According to r2SCAN, O-site N in amorphous Ga-Zn mixed oxide ([Ga]:[Zn] = 1:2) (charge -1, as a nitride ion, with N bonded to Ga at 1.87 Å, Ga at 1.90 Å, Zn at 1.98 Å, Zn at 2.01 Å) (remark: a learned potential made the glass) has a highest harmonic vibrational frequency of the defect atoms (host fixed) of 696 cm^-1 and a Bader charge of that N of -1.60 e.

According to r2SCAN, F on O's site in amorphous InGaZnO4 (charge +1, as a fluoride ion, with F bonded to Ga at 1.85 Å, Zn at 2.02 Å) (remark: a learned potential made the glass) has a highest harmonic vibrational frequency of the defect atoms (host fixed) of 470 cm^-1 and a Bader charge of that F of -0.77 e.

According to r2SCAN, one Cl atom replacing one O atom in amorphous In-Ga-Zn oxide (In:Ga:Zn atomic ratio 3:2:1) (charge +1, as a chloride ion, with Cl bonded to Ga at 2.45 Å, In at 2.50 Å, In at 2.56 Å, In at 2.66 Å) (remark: a learned potential made the glass) has a highest harmonic vibrational frequency of the defect atoms (host fixed) of 309 cm^-1 and a Bader charge of that Cl of -0.62 e.

At the r2SCAN level, interstitial chlorine in amorphous indium gallium oxide (In:Ga = 3:1) (charge -1, as a chloride ion, with Cl bonded to In at 2.56 Å, In at 2.60 Å) (remark: a learned potential made the glass) shows a highest harmonic vibrational frequency of the defect atoms (host fixed) of 276 cm^-1 and a Bader charge of that Cl of -0.68 e.